We ran GGA-PBEsol on a (001)-oriented BaAg4As2 surface [No. 136] (8.6 Å thin film) and found that its work function is 4.00 eV.
When La6HfSc2 [No. 71] is calculated with MS0, the density of states within about 0.4 eV of the Fermi level is 1.428 states/eV per atom and the energy of mixing from La2Sc and La2Hf in the Immm structure is 2.506 meV/atom.
When a neutral Pt_P center in Sc6PtP2Se3 [No. 2] (36-atom host supercell) is calculated with r²SCAN, the density of states within about 0.4 eV of the Fermi level is 0.494 states/eV per atom.
When Y3C [No. 166] is calculated with HSE, the density of states within about 0.2 eV of the Fermi level is 0.961 states/eV per atom and the mean Fermi velocity is 2.133 10⁵ m/s.
When the (11-20) surface of Hg3S2Se [P3m1] (8.4 Å film) is calculated with HSEsol+SOC (remark: doubtful: the cells may differ in a second way, such as a distortion that only some of them made, so their differences needn't come from the stated change), the computed band gap is 1.39 eV.
When RbGeSbBr6 [No. 149] is calculated with HSE (remark: doubtful: it includes the strain energy of another functional's geometry), the formation energy is -0.96 eV/atom.
When a neutral V_Ag center in Pd2AgCu5 [No. 139] (pure-element reservoirs, 32-atom supercell) is calculated with AM05 (remark: doubtful: it includes the strain energy of another functional's geometry), the formation energy is 1.56 eV.
We ran r²SCAN on the (010) surface of Zr5C4N [Immm] (4.6 Å film) and found that its surface energy is 1.78 J/m2.
We ran LDA on CrRh [No. 123] and found that its density of states within about 0.2 eV of the Fermi level is 0.917 states/eV per atom and its mean Fermi velocity is 4.223 10⁵ m/s.
When AuCu6Sn5 [No. 187] is calculated with r²SCAN+rVV10, the density of states within about 0.4 eV of the Fermi level is 0.345 states/eV per atom.
We ran GGA-PBEsol on a (100)-oriented Nb2MnSi2 surface [No. 127] (12.6 Å thin film) (remark: not the ground state) and found that its density of states within about 0.2 eV of the Fermi level is 0.728 states/eV per atom, its spin polarisation near the Fermi level is 10.23 % and its largest spin moment on one atom is 2.409 μB.
When La4AgZn2Al [No. 166] is calculated with mBEEF (remark: doubtful: it includes the strain energy of another functional's geometry), the formation energy is -0.34 eV/atom.
We ran GGA-PBEsol on the (010) surface of Ca3Au9Sn2 [C2/m] (10.4 Å film) and found that its work function is 4.62 eV.
When a P_Ge center (site 2 of 9) in Ge9Si5 [No. 8] (1 in every 27 substituted) is calculated with r²SCAN, the substitution energy is 0.69 eV.
When a Na_Nb center in L12 NbRh3 (12.5% Na substitution) is calculated with HSE, the density of states within about 0.4 eV of the Fermi level is 0.432 states/eV per atom.
When a Zn_Cu center in Ag3CuCo2Sn2 [No. 166] (1 in every 4 substituted) is calculated with GGA-PBEsol (remark: doubtful), the spin polarisation near the Fermi level is -6.53 %, the net spin moment of the cell is 0.759 μB and the largest spin moment on one atom is 0.130 μB.
When a (11-20)-oriented ordered Hg0.5Zn0.5O surface [No. 166] (4.8 Å thin film) is calculated with GGA-PBEsol, the surface energy is 0.50 J/m2.
When a neutral V_Hf center in HfZr2TiN4 [No. 12] (32-atom host supercell) is calculated with r²SCAN, the mean outward shift of the defect site's first shell of neighbours is 0.109 Å and the largest shift of a host atom is 0.174 Å.
We ran r²SCAN on a (110)-oriented GaO surface [No. 44] (5.8 Å thin film) and found that its work function is 5.25 eV.
When Sr3Ga2As4 [No. 12] is calculated with rMS-RPBEl, the computed band gap is 0.00 eV.
We ran GGA-PBEsol on a (100)-oriented In2TiO3 surface [No. 62] (12.0 Å thin film) and found that its electron affinity is 3.64 eV.
When a neutral Te interstitial in Mo3ReS6Te2 [Pmm2] (24-atom cell) is calculated with r²SCAN, the density of states within about 0.4 eV of the Fermi level is 0.191 states/eV per atom.
We ran BEEF-vdW on Ba3SrHf2Se8 [No. 6] and found that its mean electron effective mass is 0.66 m_e.
When Zr2TiSe6 [No. 12] is calculated with LDA, the density of states within about 0.4 eV of the Fermi level is 0.248 states/eV per atom.